Calculated properties

amorphous InGaZnO4, O atom (of a hydroxyl; neighbours Zn at 1.97 Å (which has 4 O), Zn at 2.10 Å (5 O), In at 2.18 Å (6 O); H at 0.993 Å; 0.99 Å from the defect) at interstitial H (charge -1; as a hydroxyl; nearest metals Zn at 2.4 Å, Zn at 2.5 Å, Zn at 2.6 Å, In at 2.6 Å and Ga at 2.8 Å)
functional: LAK ΔSCF on r²SCAN geometries
remark: a learned potential made the glass; it may ionize in a larger cell; metals trap two of the electrons, and in HSE06 such forms are almost never as stable as charge +1; without the cell's charged background, about 0.2 eV higher per unit of positive charge
core-level O 1s binding-energy shift (relative to its element's mean in the defect-free film): 1.54 eV

amorphous phase of In-Ga-Zn-O with 2:1:2 cation stoichiometry, O atom (neighbours Zn at 1.95 Å (which has 4 O), In at 2.08 Å (5 O), Ga at 2.15 Å (5 O), Zn at 2.18 Å (5 O)), defect-free, melt-quenched sample 2
functional: HSE06 ΔSCF on r²SCAN geometries
remark: not checked against measurements; a learned potential made the glass
core-level O 1s binding-energy shift (relative to its element's mean in the defect-free film): -0.72 eV

Si(001)–SiO2 interface, added O atom (bonded to 1 H at 0.96 Å and 1 Si at 1.64 Å with an angle of 119°; 0.6 Å into the amorphous SiO2 from the interface) at a Si dangling bond (backed by three Si, a model of the Pb1 centre) with added OH (charge 0; 0.5 Å into the amorphous SiO2 from the interface) in a stack
functional: PBEsol ΔSCF on HSE06 geometries
remark: atoms' shifts narrowly missed their lab check; one small model of the interface
core-level O 1s binding-energy shift (relative to the mean line inside the amorphous SiO2 without the defect): -1.19 eV
initial-state part of the O 1s shift (relative to the mean line inside the amorphous SiO2 without the defect): -0.33 eV
final-state (screening) part of the O 1s shift (relative to the mean line inside the amorphous SiO2 without the defect): -0.86 eV

TiN(001)/a-ZrO2/TiN(001) MIM structure, O atom (bonded to 3 Zr at 2.06 to 2.21 Å; 4.3 Å into the amorphous ZrO2 from the electrode's outer plane) in a stack
functional: LAK ΔSCF on r²SCAN geometries
remark: atoms' shifts narrowly missed their lab check; one small model of the interface; the stack has a lower, rebuilt form; the shift's zero is unsure by a few tenths of an eV
core-level O 1s binding-energy shift (relative to the mean line 3 to 5.5 Å from the metal in the amorphous ZrO2): 0.14 eV

H-terminated Si(100)-(2×1) (one H per dimer atom), O atom (in C6H15O3Si; bonded to C and Si; one of 3 alike) of the adsorbed product of the step Si-H* + Si(OEt)4 → Si-Si(OEt)3* + EtOH, surface coverage 0.85 nm⁻²
functional: HSE06 ΔSCF on r²SCAN+rVV10 geometries
remark: not checked against measurements; the product may have lower forms
core-level O 1s binding-energy shift (relative to O bonded to C and Si in gaseous Si(OEt)4): -1.01 eV

amorphous Al2O3 film on amorphous SiO2, O atom (bonded to 3 Al at 1.78 to 1.94 Å; 3.5 Å from the defect's centre; 3.7 Å into the amorphous Al2O3 from the interface) at an O vacancy (charge 0; 4.4 Å into the amorphous Al2O3 from the interface) in a stack
functional: HSE06 ΔSCF
remark: atoms' shifts narrowly missed their lab check; one small model of the interface; includes a wider rearrangement of the stack; atoms move off their sites
core-level O 1s binding-energy shift (relative to the same atom without the defect): 0.16 eV

rutile SnO2 in P42/mnm, Hf on Sn's site, charge 0, atom: O with 2 Sn at 2.05 to 2.07 Å and 1 Hf at 2.08 Å, 2.1 Å from the defect
functional: PBEsol ΔSCF on r²SCAN geometries
remark: such values missed their lab check
core-level O 1s binding-energy shift (relative to the perfect crystal): -0.13 eV

amorphous HfO2 film on amorphous In3GaZn2O8, O atom (bonded to 1 Zn at 2.05 Å and 3 In at 2.05 to 2.13 Å; 3.8 Å into the amorphous In3GaZn2O8 from the interface) in a stack
functional: PBEsol ΔSCF on HSE06 geometries
remark: atoms' shifts narrowly missed their lab check; one small model of the interface
core-level O 1s binding-energy shift (relative to the mean line inside the amorphous In3GaZn2O8): -0.42 eV
initial-state part of the O 1s shift (relative to the mean line inside the amorphous In3GaZn2O8): -0.40 eV
final-state (screening) part of the O 1s shift (relative to the mean line inside the amorphous In3GaZn2O8): -0.02 eV